Calculated properties

gaseous Fe(CO)2(NO)⁻, singlet, anion of: dicarbonyl(nitrosyl)iron by B2GP-PLYP-D3(BJ)//ωB97X-D3(BJ) (remark: the triplet is spin-contaminated, so the true gap may differ much; a ground state's spin is unsure) => ΔE_elec(triplet − singlet) 0.85 eV
wurtzite gallium nitride, aluminum–nitrogen complex (Al_Ga–N_i), charge +1, spin 1, about Cs symmetry, nucleus: N with 1 N at 1.26 Å, 1 Al at 1.90 Å and 1 Ga at 1.98 Å, part of the defect, 1.26 Å from the atom with the most spin by r2SCAN on HSE06 geometries => ¹⁴N nuclear quadrupole coupling constant -0.96 MHz, spin density integrated over the atom's Voronoi cell 0.791 electrons
silica (P3121), trigonal α-quartz lattice, stretched along [10-1-1], other strains unconstrained by r²SCAN (remark: not checked against measurements; the functionals may not fail in the same way; the indices depend on the axes' setting, which may be turned 180° about c from the usual one; the crystal gives way abruptly) => engineering tensile strain at peak stress 4.7 %
O atom elimination from IrOI2 upon gas-phase electron capture to leave the IrI2⁻ anion by B2GP-PLYP-D3(BJ)//ωB97X-D3(BJ) (remark: not checked against measurements; includes a large, rough spin-orbit shift) => reaction threshold energy from thermochemistry at 0 K 1.54 eV
InGaZnO4 (amorphous, quench rate = 3 K/ps), O atom (bonded to 2 In and 1 Ga; 3.81 Å from the defect) at an O vacancy holding two H (charge 0; as two H on metals; the missing O was bonded to 2 In, 1 Ga and 1 Zn; nearest metals Ga at 1.7 Å, Zn at 2.0 Å, In at 2.2 Å, In at 2.6 Å and Zn at 3.3 Å) by r²SCAN (remark: such values missed their lab check; a learned potential made the glass) => ¹⁷O C_Q 5.74 MHz, asymmetry parameter η of the electric field gradient tensor 0.28
self-standing TiO2(001) film of 7 cationic layers derived from the bulk brookite structure, pristine surface, indexed using lattice parameters 9.2, 5.4 and 5.1 Å by one-shot HSE06 on r2SCAN+rVV10 orbitals and geometries (remark: not checked against measurements) => E_surf (mean of both faces) 0.94 J/m^2
a-HfO2 with W(110) top and bottom electrodes, Hf atom (bonded to 5 O at 2.05 to 2.17 Å and 1 W at 3.32 Å; 2.7 Å into the amorphous HfO2 from the electrode's outer plane) in a stack by r2SCAN ΔSCF (remark: atoms' shifts narrowly missed their lab check; one small model of the interface; the stack has a lower, rebuilt form; a final state screened by an electron from the metal, up to 1 eV under the poorly screened one; the oxide's binding energies are probably too high) => Hf 4f binding energy relative to gas-phase HfF4 (solid referenced to the Fermi level, gas to the vacuum level) -9.06 eV
SiBr3N(CH3)2* → N(CH3)2* + SiBr3* on Si-terminated NbSi2(10-12) by harmonic transition-state theory on r2SCAN+rVV10//rev-vdW-DF2 (remark: the same calculation in rev-vdW-DF2 missed its lab check on barriers) => log10 of the rate constant of the forward reaction in s⁻¹ at 200 °C -0.4, log10 of the rate constant of the forward reaction in s⁻¹ at 300 °C 1.9, log10 of the rate constant of the forward reaction in s⁻¹ at 400 °C 3.6, log10 of the reverse rate constant in s⁻¹ at 300 °C, per site at unit coverages -7.5, base-10 logarithm of the reactive sticking coefficient at 300 °C -9.9
initially bare Al(100), after adsorbing 25.1 F per nm², removal of one surface atom as AlF3(g), 1.27 nm² cell by r2SCAN+rVV10 (remark: not checked against measurements; a rebuilt layer, which a real surface needn't reach; an upper bound) => removal energy at the easiest site found, with any ligands taken from the surface 5.41 eV
gaseous TiF4(PMe3)⁺, doublet, in loosely held pieces, cation of: tetrafluoro(trimethylphosphine)titanium by ωB97X-D3(BJ) => minimum Ti-F distance 1.760 Å, Ti-P internuclear distance 4.170 Å
Ge on Ga's site in free-standing monolayer GaSe by rev-vdW-DF2 (remark: such values missed their lab check) => (+/0) thermodynamic transition level above the valence band edge 1.21 eV, (+/0) thermodynamic transition level below the conduction band edge 0.65 eV, vacuum-referenced (+1/0) charge transition level -4.80 eV, (0/-) thermodynamic transition level above the valence band edge 1.71 eV, (0/-) thermodynamic transition level below the conduction band edge 0.16 eV, vacuum-referenced (0/-1) charge transition level -4.31 eV
an adatom of O on free-standing monolayer WS2 (2H) under 2% biaxial compression by HSE06 (remark: not checked against measurements) => binding energy of the free neutral atom to the sheet (positive if bound) 2.86 eV
charge-compensated Sr-doped tetragonal Hf0.5Zr0.5O2 (P42/nmc) with Sr on 3.12% of cation sites and vacancies on 1.56% of O sites, epitaxially strained to the (001) plane of the polar phase at 0% biaxial strain, in its own lowest-energy orientation, single Zr16Hf15SrO63 SQS by LDA (remark: the same calculation in r2SCAN+rVV10 missed its lab check; the tetragonal cell is distorted, and is tetragonal only on average) => average low-frequency dielectric constant at constant strain 32.0, static relative permittivity perpendicular to the film plane, strain held fixed, 4-fold axis lying in the plane 39.8, smallest principal component of the clamped static dielectric tensor 21.3, median principal value of the static relative permittivity tensor, constant strain 31.7, largest principal static relative permittivity ε^S 42.9
interstitial O in a stack of amorphous Al2O3 between TiN(001) electrodes with 5.2 more O per nm², 1.7 Å from the electrode's outer plane at interface 1, 8.6×10¹³ per cm² by LAK (remark: one site in one model; the defect moves or rebonds away from this site; includes another atom's leaving its site) => electron transfer to the electrode from the defect (QTAIM/Bader), number of electrons -1.55, Bader effective charge of the O atom (negative = electrons gained) -1.32 e
one F atom replacing one O atom in amorphous In-Ga-Zn oxide (In:Ga:Zn atomic ratio 1:3:6), O site, originally CN = 4 with r(O–Zn) = 1.97, 1.97, 1.98, 2.07 Å by DD-PBE0 (remark: a learned potential made the glass; not checked against measurements; one site in one model; the ion has left its site, so it's more like an interstitial near a neutral vacancy) => (+/-) thermodynamic transition level below the conduction band edge 0.03 eV
amorphous In-Ga-Zn oxide (In:Ga:Zn = 2:2:1), Ga atom (bonded to 5 O at 1.87 to 2.09 Å), defect-free, quenched sample 7 by HSE06 on r2SCAN geometries (remark: such values missed their lab check; a learned potential made the glass) => ⁷¹Ga quadrupolar coupling constant C_Q -22.1 MHz
bare (110)-oriented tungsten surface, intact adsorbed HexSH, θ = 0.88 nm⁻² by r2SCAN on r2SCAN+rVV10 geometries (remark: at best metastable, as a reacted form is lower) => WF after adsorption 3.87 eV
Si0.5Ge0.5(100)-(2×1) with one H per dimer atom, etch step (*Ge)(*Si)SiF2 + HF(g) → (*Si)SiF3 + *GeH (HF breaking the Si-Ge back bond; once the site has reacted with 1 HF), initial bonded neighbors of one Si at the site: F 1.60 Å, F 1.60 Å, Si 2.35 Å, Ge 2.38 Å, 1.22 nm² slab cell by HSE06-D3(BJ)//r2SCAN+rVV10 (remark: r2SCAN+rVV10 missed its lab check on barriers; one random arrangement of the alloy) => activation energy from the adsorbed state 1.52 eV, transition-state energy relative to the separated reactants 1.38 eV, reverse activation energy 2.27 eV, largest cumulative energy rise between any state and a later one on the reaction pathway 1.52 eV
β-Si3N4(0001) with 6.0 × 10¹⁴ cm⁻² OH and 6.0 × 10¹⁴ cm⁻² NH, reaction O-[C3H9Si]* + MoCl5 → O-MoCl4* + [C3H9Si]Cl at a full inhibitor layer of (dimethylamino)trimethylsilane (bound by SiMe3(NMe2) + H* → SiC3H9* + C2H7N; 2.0 per nm²), less one molecule per cell,, 10 Pa gas pressure, 1.50 nm² cell by transition-state theory on HSE06-D3(BJ)//r2SCAN+rVV10 (remark: not checked against measurements; an unconfirmed saddle; its electronic state is in doubt; the slab has a lower form; with estimated vibrations) => log10 k_fwd (k_fwd in s⁻¹, adsorbed reactant) at 400 °C -14.6
ring-opening step cyclo[C(C)CCHCHCH]* -> CCHCHCHCC* on the Ir(211) surface by optB88-vdW//rev-vdW-DF2 (remark: not checked against measurements) => surface reaction energy ΔE, each adsorbate in its own cell 0.12 eV
(01-12) InF3, reaction In* + 3 F* + 3 HCl(g) → In vacancy + InCl3(g) + 3 HF(g) at a top In atom (originally bonded to 6 F), 1.17 nm² surface cell by RPBE//r2SCAN+rVV10 (remark: r2SCAN+rVV10 missed its lab check on which materials etch) => overall ΔE per removed atom 1.65 eV
α-alumina, substitutional antimony on the aluminum site (Sb_Al), spin-polarized, total moment 0 μB at charge state +2 and 1 μB at charge state +1 by HSE06 + one-dimensional multiphonon theory (remark: one charge is never the lowest (negative U); from an extrapolated curve; other routes probably dominate; such values missed their lab check badly, and real capture can be far faster) => electron capture cross-section σn at 300 K via direct multiphonon emission, defect charge q = +2 before capture 2.9e-16 cm², electron capture cross-section σn at 150 K via direct multiphonon emission, defect charge q = +2 before capture 2.1e-16 cm², electron capture cross-section σn at 450 K via direct multiphonon emission, defect charge q = +2 before capture 6.8e-16 cm², electron trapping coefficient at 300 K via direct multiphonon emission, trap charge state +2 prior to capture 5.4e-09 cm³/s, Eσ for electron capture near 300 K, initial charge state q = +2 0.04 eV
lone platinum adatom on suspended monolayer 1H-WSe2 with one oxygen dopant replacing an Se atom of the upper face, landing site for approach from below by r2SCAN+rVV10 => atoms-in-molecules (AIM) charge on Pt -0.17 e, Hirshfeld spin population of Pt, N↑ − N↓ 0.00 Bohr magnetons, N↑ − N↓ 0 Bohr magnetons, minimum Pt–Se distance 2.38 Å, minimum Pt–W distance 2.76 Å
bare (110)-oriented molybdenum surface, surface Mo atom (bonded to 10 Mo, and to Cl of the adsorbate; level with the adsorbate-free surface's top heavy atom; one of 8 alike) beside reacted WCl5 (split into ClW (on Mo) and 4 × Cl (on Mo)), θ = 0.89 nm⁻² by r2SCAN+rVV10 (remark: other products may be lower) => smallest bonded Mo–Mo distance 2.62 Å, maximum bond distance r_max(Mo–Mo) 3.16 Å, molybdenum–chlorine bond distance to the adsorbate 2.47 Å
oxygen vacancy (V_O) close to the interface between amorphous HfO2 and amorphous SiO2, 2.7 Å into the amorphous HfO2 from interface 1, total charge +1, reaction: H in the O vacancy → the vacancy + H on a nearby anion by HISS (remark: one path at one site in one model; not checked against measurements) => forward barrier height 3.34 eV, reverse activation energy 0.31 eV, reaction energy, ΔE 3.03 eV
neutral C atom interacting with a neutral Tc atom in vacuum, pair energy minus the sum of the isolated-atom energies, lowest state found by scalar-relativistic r2SCAN (remark: not checked against measurements; r2SCAN's free Tc atom has a configuration that isn't the lowest in CCSD(T)) => pair potential V(r) at r = 1.3 Å -1.133 eV, pair potential V(r) at r = 1.4 Å -4.082 eV
GaAs (F-43m), Cu on Ga's site at the As core of the 30° Shockley partial, Burgers vector 1/6⟨112⟩, line along ⟨110⟩, glide plane (111), core structure: glide set, with its core atoms paired along the line, one defect per 16.0 Å of line by r²SCAN => nearest-neighbor distance of Cu at the dislocation core, charge state -2 2.38 Å, q_Löwdin(Cu) at the dislocation core, defect charge q = -2 0.73 e, distance of the lowest-energy site from the dislocation core centre, charge state -2 1.8 Å, ΔV/V (Voronoi) of its most favorable site in the clean core (q = -2) 8.4 %
tantalum (Im-3m), freestanding nanowire (growth direction [111], diameter 0.75 nm), 7 atoms/cell, 300 K, I ∥ wire axis by r²SCAN (remark: not checked against measurements; magnetic here, unlike the bulk, perhaps spuriously; functionals differ widely on its moments) => ballistic conductance 5.61 G₀, conductance per unit cross-section in the ballistic limit 0.983 ×10¹⁵ S/m², ballistic conductance per unit area relative to bulk 0.576, σ/σ_bulk in the constant relaxation time approximation with τ = τ_bulk 0.477, proportion of the ballistic conductance G_bal in the spin channel with the higher transmission 50 %
ferroelectric lithium niobate, interstitial silicon (Si_i) by r²SCAN => Bader charge of the Si atom in charge state +2 2.49 e
fluorinated w-ZnO(0001) (5.6 bridging F nm⁻²) after O → 2 F substitution at 2.8 O sites nm⁻², 1.08 nm² surface cell by r2SCAN+rVV10 (remark: a rebuilt layer, which a real surface needn't reach; from a provisional projection; the polar slab has an unscreened field) => initial average ICOHP of the back bonds to fluorine and oxygen left intact by the modification, for surface zinc that binds 1 of the introduced fluorine atoms -1.85 eV, mean ICOHP of the retained back-bonds between surface Zn bound to 1 newly introduced F and its F and O neighbours, following modification -1.85 eV
Sn(iPr)(NMe2)3 adsorbed on bare Cu(111), coverage 0.67 per nm², reacted: split into SnC7H19N2 (on Cu) and C2H6N (on Cu), 1 Sn-N bond opened by vdW-DF2 (remark: the same calculation in r2SCAN+rVV10 missed its lab check; other products may be lower) => reactive adsorption energy from the gas (negative if exothermic) -1.49 eV
polar Pca2₁ HfO2 containing Er on 6.25% of cation sites together with compensating O-site vacancies on 1.56% of O sites, (001) film, in-plane biaxial strain +2%, a single quasi-random Hf30Er2O63 configuration by r2SCAN+rVV10 => mean Bader charge on Er atoms 2.21 e, mean Bader charge on Hf atoms 2.73 e, mean Bader charge on O atoms -1.37 e